the aqueous cleavage of the Sc-O bond of Sc(OH)F(H2O)-OSc(OH)2(H2O) (a cluster model of Sc2O3) by F⁻, 3 further explicit waters, etchant at 1 mol/L, a path on which the metal first binds the new group; LC-ωPBE-D3(BJ)/SMD//B3LYP-D4 (remark: this method missed its lab check; the metal has fewer neighbors than in many solids, so may react far more easily than its film; the metal may hold too few waters; ωB97M-V's barriers on metals are below measured ones; forms with a further bridge, which can be much lower, were left out); Gibbs energy barrier at 25 °C (largest rise from the reactants or any minimum reached first) 41.1 kJ/mol; log10 of the Eyring rate per bond in s⁻¹ (25 °C, 1 mol/L of etchant) 5.6
H2PO4⁻-mediated cleavage of the Si-O bond of Si(OH)2F-OH in water, 3 additional explicit H₂O, etchant at 1 mol L⁻¹, alternative pathway (associative) rather than the lowest found; LC-ωPBE-D3(BJ)/SMD//B3LYP-D4 (remark: this method missed its lab check); Gibbs energy barrier at 25 °C (largest rise from the reactants or any minimum reached first) 32.3 kJ/mol
aqueous oxidation of Si(OSiH3)2(OH)-CH3 (low-k organosilicate cluster model) at its Si-C bond by peracetic acid (PAA), 1 M etchant, +3 explicit H2O, multi-step oxidation; ωB97M-V/C-PCM//B3LYP-D4 (remark: this method missed its lab check; probably too high, as this functional overestimates saddles with a long O-O bond); Gibbs energy barrier at 25 °C (largest rise from the reactants or any minimum reached first) 168.1 kJ/mol; log10 of the Eyring rate per bond in s⁻¹ (25 °C, 1 mol/L of etchant) -16.7
the aqueous cleavage of the Ge-Ge bond of Ge(OH)2F-GeH3 (a cluster model of germanium) by water, 3 further explicit waters, in pure water, an alternative to the lowest path found, direct path with no adduct; ωB97M-V/SMD//B3LYP-D4 (remark: this method missed its lab check; a structure keeps a stray imaginary mode; ωB97M-V's barriers for Ge and SiGe are far above those from measured etch rates); Gibbs energy barrier at 25 °C (largest rise from the reactants or any minimum reached first) 169.3 kJ/mol
aqueous oxidation of the Si-Si bond of SiH(NH2)2-SiH3 (a cluster model of silicon-rich nitride) by peracetic acid, 1 M etchant, +3 explicit H2O, multi-step oxidation; PBE0-D3(BJ)/SMD//B3LYP-D4 (remark: this method missed its lab check); Gibbs energy barrier at 25 °C (largest rise from the reactants or any minimum reached first) 32.2 kJ/mol; log10 of the Eyring rate per bond in s⁻¹ (25 °C, 1 mol/L of etchant) 7.1
the aqueous cleavage of the Ge-O bond of GeF3-OSi(OH)3 (a cluster model of a silicate of Ge) by H2O2 (keeping its O-O bond), 3 further explicit waters, etchant at 1 mol/L, associative path; r2SCAN-D4/SMD//B3LYP-D4 (remark: this method missed its lab check; counts from a minimum that may not be reached); Gibbs energy barrier at 25 °C (largest rise from the reactants or any minimum reached first, even off the path) 40.9 kJ/mol; log10 of the Eyring rate per bond in s⁻¹ (25 °C, 1 mol/L of etchant) 5.6
acid hydrolysis of the Si–O bond in the SiO2 cluster model Si(OSiH3)F2-OSiH3 by aqueous H3O⁺, 2 additional explicit H₂O, etchant at 1 mol L⁻¹, associative reaction path; ωB97M-V/SMD//B3LYP-D4 (remark: this method missed its lab check; a lower path may exist; probably too high, as the hydronium must stay beside the bond); Gibbs energy barrier at 25 °C (largest rise from the reactants or any minimum reached first) 83.7 kJ/mol; log10 of the Eyring rate per bond in s⁻¹ (25 °C, 1 mol/L of etchant) -1.9; log10 of the second-order Eyring rate constant per bond in L mol⁻¹ s⁻¹ (25 °C, dilute limit) -1.9
the aqueous cleavage of the Si-N bond of Si(NHSiH3)(OH)2-NHSiH3 (a cluster model of silicon nitride) by H2PO4⁻, 3 further explicit waters, etchant at 1 mol/L, associative path; LC-ωPBE-D3(BJ)/SMD//B3LYP-D4 (remark: this method missed its lab check; ωB97M-V's Si-N barriers are far below those from measured etch rates); Gibbs energy barrier at 25 °C (largest rise from the reactants or any minimum reached first) 53.5 kJ/mol; log10 of the Eyring rate per bond in s⁻¹ (25 °C, 1 mol/L of etchant) 3.4
water attack on the Si-O linkage in the SiF3-OSiH3 cluster (a model of SiO2), assisted by acetic acid, in aqueous solution, 3 additional explicit H₂O, etchant at 1 mol L⁻¹, associative reaction path; ωB97M-V/SMD//B3LYP-D4 (remark: this method missed its lab check); Gibbs energy barrier at 25 °C (largest rise from the reactants or any minimum reached first) 28.2 kJ/mol; log10 of the Eyring rate per bond in s⁻¹ (25 °C, 1 mol/L of etchant) 7.9; log10 of the second-order Eyring rate constant per bond in L mol⁻¹ s⁻¹ (25 °C, dilute limit) 7.9
Si–O bond cleavage in Si(OH)3-OH by F⁻ in aqueous solution, 4 additional explicit H₂O, etchant at 1 mol L⁻¹, associative reaction path; ωB97M-V/C-PCM//B3LYP-D4 (remark: this method missed its lab check); Gibbs energy barrier at 25 °C (largest rise from the reactants or any minimum reached first) 63.2 kJ/mol; log10 of the Eyring rate per bond in s⁻¹ (25 °C, 1 mol/L of etchant) 1.7
the aqueous cleavage of the Si-N bond of Si(SiH3)3-NHSiH3 (a cluster model of silicon-rich nitride) by OH⁻, 3 further explicit waters, etchant at 1 mol/L, associative path; ωB97M-V/C-PCM//B3LYP-D4 (remark: this method missed its lab check; ωB97M-V's Si-N barriers are far below those from measured etch rates); Gibbs energy barrier at 25 °C (largest rise from the reactants or any minimum reached first) 60.7 kJ/mol; log10 of the Eyring rate per bond in s⁻¹ (25 °C, 1 mol/L of etchant) 2.2
aqueous H2O2/NH3 oxidation of the edge SiF2-Si bond on an H-terminated Si10 cage representing Si(100), 3 extra explicit H2O, preassociated etchant at 1 mol/L, multistep oxidation; r2SCAN-D4/SMD//B3LYP-D4 (remark: this method missed its lab check); Gibbs energy barrier at 25 °C (largest rise from the reactants or any minimum reached first) 32.2 kJ/mol; log10 of the Eyring rate per bond in s⁻¹ (25 °C, 1 mol/L of preassociated etchant) 7.2